Simulation summary

We ran DFT (r2SCAN) on Rh3Co3Ru2 (P2/m) and found that its average nearest-neighbor distance around Co (CN = 12) is 2.633 angstrom and its average nearest-neighbor distance around Ru (CN = 12) is 2.639 angstrom.
When Co5IrCu2Al6 (Pm) is calculated with DFT-PBEsol, the average nearest-neighbor distance around Co (CN = 12) is 2.575 angstrom and the average nearest-neighbor distance around Ir (CN = 12) is 2.611 angstrom.
When Mn3Fe4Co (Pmm2) is calculated with DFT-PBEsol (remark: doubtful), the average nearest-neighbor distance around Co (CN = 12) is 2.417 angstrom.
When Zr4Co3Rh3Ni6 (Fmmm) is calculated with DFT-PBEsol, the average nearest-neighbor distance around Co (CN = 12) is 2.642 angstrom.
When Ru4CoIr7 (C2) is calculated with DFT (r2SCAN), the average nearest-neighbor distance around Co (CN = 12) is 2.666 angstrom and the average nearest-neighbor distance around Ir (CN = 12) is 2.687 angstrom.
When Ti2MoCo2IrSi3 (Pm) is calculated with DFT (r2SCAN), the average nearest-neighbor distance around Co (CN = 12) is 2.635 angstrom and the average nearest-neighbor distance around Ir (CN = 12) is 2.669 angstrom.
When Co2Pt3Ni4 (C2/m) is calculated with DFT (r2SCAN), the average nearest-neighbor distance around Co (CN = 12) is 2.582 angstrom.
When Fe5Co2Ni5 (C2/m) is calculated with DFT-PBEsol, the average nearest-neighbor distance around Co (CN = 12) is 2.469 angstrom.
When Co3Ir3Cu2Al6 (Pm) is calculated with DFT-PBEsol, the average nearest-neighbor distance around Co (CN = 12) is 2.625 angstrom and the average nearest-neighbor distance around Ir (CN = 12) is 2.633 angstrom.
When TaMoRuCo2Rh3 (Pm) is calculated with DFT (r2SCAN), the average nearest-neighbor distance around Co (CN = 12) is 2.659 angstrom and the average nearest-neighbor distance around Rh (CN = 12) is 2.666 angstrom.